First-principles data

| compound | symmetry | system | theory | work function [eV] |
|---|---|---|---|---|
| Ti2TaMo3 | P3m1 | (11-20) slab, film thickness 6.8 Å | DFT-HSE06 | 4.79 |